DFT results

According to DD-PBE0 on HSE06 geometries, Cd substituting for Ga next to Mn substituting for Ga in gallium nitride (GaN) (charge 0, spin 3/2, about Cs symmetry, nucleus: Mn with 4 N at 1.79 to 1.94 Å, part of the defect and with the most spin) (remark: transition-metal guests' couplings missed their lab check; the orbital term is left out, and may be large) has a ⁵⁵Mn isotropic hyperfine coupling constant of -88.7 MHz and a ⁵⁵Mn anisotropic hyperfine coupling b (A∥ = a + 2b) of -42.6 MHz.

At the HSE06 level, Mn on Si's site in zinc-blende SiGe (F-43m) (an ordered alloy, charge 0, spin 3/2, about C3v symmetry, nucleus: Mn with 4 Ge at 2.45 to 2.51 Å, part of the defect and with the most spin) (remark: transition-metal guests' couplings missed their lab check; may be spin-contaminated; sensitive to the k-mesh; the orbital term is left out, and may be large) shows a ⁵⁵Mn isotropic hyperfine coupling constant of -53.5 MHz and a ⁵⁵Mn anisotropic hyperfine coupling b (A∥ = a + 2b) of 13.4 MHz.

At the DD-PBE0 on HSE06 geometries level, Au on Si's site next to interstitial Mn in diamond cubic Si (Fd-3m) (charge -1, spin 5/2, about C3v symmetry, nucleus: Mn with 9 Si at 2.50 to 2.76 Å and 1 Au at 2.52 Å, part of the defect and with the most spin) (remark: transition-metal guests' couplings missed their lab check; sensitive to the k-mesh; rough, as it's sensitive to the k-mesh; the orbital term is left out, and may be large) shows a ⁵⁵Mn isotropic hyperfine coupling constant of -20.8 MHz and a ⁵⁵Mn anisotropic hyperfine coupling b (A∥ = a + 2b) of -3.28 MHz.

At the HSE06 level, Mn substituting for Zr in monoclinic zirconia (P2_1/c, monoclinic) (charge 0, spin 3/2, about C1 symmetry, nucleus: Mn with 6 O at 1.84 to 2.16 Å, part of the defect and with the most spin) (remark: transition-metal guests' couplings missed their lab check; the orbital term is left out, and may be large) shows a ⁵⁵Mn isotropic hyperfine coupling constant of -125 MHz and a ⁵⁵Mn anisotropic hyperfine coupling b (A∥ = a + 2b) of 4.79 MHz.